{"formula": "Co1 Hf1 Ir1 Mg1", "sg": "F4̄3m, #216", "xc": "r2SCAN", "volume [Å3/atom]": 15}